First-principles data

PBE0-D3(BJ) on r²SCAN+rVV10 geometries gives the reaction Si-O + H2S → Si-SH + H-O of one molecule with one Si-O bond in BPSG (Si28B6P4O75 model, Si:B:P = 14:3:2) (one bond chosen as representative, 1.61 Å long, coordination 4 O at the attacked Si and 2 Si at the leaving O, angle at that O 150°) (remark: the same calculation in r2SCAN+rVV10 missed its lab check on reaction energies; the glass is a bond-switching model) a Δ_rE relative to the infinitely separated molecule and glass, negative if exoergic of 1.28 eV. r²SCAN+rVV10//rev-vdW-DF2 predicts that the loss of F from Al(N(CH3)2)F* to form Al(N(CH3)2)* and F* on the mixed Al/Ru termination of RuAl(110) (remark: this method puts whole depositions too far uphill; the slab's lower magnetic state isn't used) has a reaction energy at infinite separation of the adsorbed species of 1.03 eV. r²SCAN+rVV10//rev-vdW-DF2 predicts that the reaction N2H4* → NH2NH* + H* on Rh(111) precovered with 1.3 (Cp) per nm² (1.57 nm² cell) (remark: not checked against measurements; the slab's lower magnetic state isn't used) has a reaction energy at infinite separation of the adsorbed species of -0.55 eV. RPBE//r²SCAN+rVV10 gives the etch step H(g) → H (on its neighbour Si), with the surface's Ge-Si parted (the first reaction of H• near the Ge-Si back bond of (*Si)2(*SiF)GeF) on Si0.5Ge0.5(100)-(2×1), with one F on each dimer atom (near the site: one Si atom starts bonded to Si at 2.35, Ge at 2.39, Ge at 2.40, Ge at 2.40 Å, 1.22 nm² cell) (remark: not checked against measurements; one random arrangement of the alloy) a reaction energy with the separated reactants as the zero of energy of -1.13 eV. rev-vdW-DF2//r²SCAN+rVV10 gives the ligand transfer F* + SiCl3(CH3) → Cl* + SiFCl2(CH3), which hands Cl to a top Ga atom (originally bonded to 5 F) on (01-12) GaF3 at the fivefold site (simulation cell with a 2.01 nm² cross-section parallel to the surface) (remark: not checked against measurements; the ligand ends on another atom) a ΔE (most strongly bound state found → separated products) of 0.66 eV. RPBE//rev-vdW-DF2 gives the reaction Mo((CH3)3CNH)((CH3)3CN)(NH)* → Mo((CH3)3CNH)((CH3)3CN)N* + H* on Mo/N-terminated β-Mo2N(001) (remark: this method puts whole depositions too far uphill) a reaction energy at infinite separation of the adsorbed species of -0.06 eV. optB88-vdW//rev-vdW-DF2 predicts that the dissociation of adsorbed CH3OH to adsorbed CH3 and OH on the Ru(0001) surface with CH2CHCH2 preadsorbed at a coverage of 2.9 nm⁻² (1.02 nm² of surface per periodic cell) (remark: not checked against measurements) has a reaction energy at infinite separation of the adsorbed species of -0.71 eV. ωB97M-V//r²SCAN+rVV10 predicts that the reaction ZnEt* → Zn* + Et* (further dissociation; following ZnEt2 → ZnEt* + Et*; the grafted Zn is bonded to one O of the surface) on bare (-111) surface of monoclinic ZrO2 (cell cross-section 1.33 nm² parallel to the surface) (remark: not checked against measurements) has a reaction energy (negative = exothermic) of 2.17 eV. HSE06-D3(BJ)//r²SCAN+rVV10 gives the reaction BH2* → BH* + H* (decomposition of an adsorbed fragment; the group's H moves to a surface Si atom that is two bonds from its site) at two neighbouring atoms of a step's edge (Si-BH2 and bare Si) on 4H-SiC(000-1) with single-bilayer steps and hydrogen passivation everywhere but the reaction site (cell cross-section 2.62 nm² parallel to the surface) (remark: not checked against measurements) a reaction energy (negative = exothermic) of 0.43 eV. r²SCAN+rVV10//rev-vdW-DF2 predicts that the reaction Ni(tmeda)(CH3)Cl* + H* → Ni(tmeda)Cl* + CH4* on Al-terminated NiAl(100) (tmeda: tetramethylethylenediamine) (remark: this method puts whole depositions too far uphill; a bond is so stretched that an adsorbate may be little more than its pieces) has a reaction energy at infinite separation of the adsorbed species of -0.64 eV. ωB97M-V//r²SCAN+rVV10 gives the ligand transfer F* + HBr → Br* + HF, which hands Br to a top In atom (originally bonded to 3 O and 3 F) on fluorinated In2O3(111) surface of the bixbyite phase at a F coverage of 3.4 nm⁻² (simulation cell with a 1.78 nm² cross-section parallel to the surface) (remark: not checked against measurements) a net reaction energy including product desorption, relative to the separated reactants of -0.60 eV, a reaction energy to the adsorbed products, referenced to the separated reactants, excluding desorption of -1.14 eV and a desorption energy of the volatile product of 0.53 eV. r²SCAN+rVV10//rev-vdW-DF2 gives the reaction CH2CH(CH2)NC(CH2)NC(CH2)CH2* → CH2C(CH2)NC(CH2)N* + CH2CHCH2* on Ni/Si-terminated NiSi(010) (axes b < a < c) (remark: not checked against measurements; the surface itself rearranges) a reaction energy at infinite separation of the adsorbed species of 0.04 eV. rev-vdW-DF2 gives the reaction SiCl* → Cl* + Si* on Si-terminated TaSi2(10-12) precovered with 11.8 Si per nm² (1.53 nm² of surface per periodic cell) (remark: not checked against measurements; the surface itself rearranges; the layer rearranges into a higher form than its reference, and a lower one may exist) a reaction energy at infinite separation of the adsorbed species of -0.28 eV. HSE06-D3(BJ)//r²SCAN+rVV10 gives the ligand transfer F* + TaCl5 → Cl* + TaFCl4, which hands Cl to a top Al atom (originally bonded to 3 O and 3 F) on α-Al2O3(0001) slab with a fluorinated surface holding 15.3 F per nm² (simulation cell with a 1.37 nm² cross-section parallel to the surface) (remark: not checked against measurements; a surface atom is also pulled from its site; the product has a lower form) a net reaction energy including product desorption, relative to the separated reactants of 2.51 eV and a desorption energy of the volatile product of 0.88 eV. r²SCAN+rVV10 gives the reaction O-H* + O-ZnCl* → (O)2Zn* + HCl (later ligand exchange; following O-H* + ZnCl2 → O-ZnCl* + HCl; the grafted Zn is bonded to one O and one OH of the surface) on OH-covered a-SiO2 with 4.1 OH nm⁻² (cell cross-section 1.45 nm² parallel to the surface) (remark: not checked against measurements; may be largely strain; one patch of a glass that a learned potential made) an energy change of reaction, final state = separated products of 1.97 eV, a reaction energy, final state = products on the surface before desorption of 1.36 eV and a desorption energy of the gas-phase product of 0.61 eV. RPBE//rev-vdW-DF2 predicts that the bond-breaking step that turns adsorbed SiClI3 into adsorbed SiClI2 plus iodine adatom on Co/Si-terminated CoSi2(110) (remark: not checked against measurements) has a reaction energy at infinite separation of the adsorbed species of -1.30 eV.